First-principles data

crystal, symmetry, method, E_f [eV/atom]
Mn₃MoNbP₅, P3m1, r²SCAN+rVV10, -0.69
Mo2O5, P4/n, r²SCAN+U, -1.84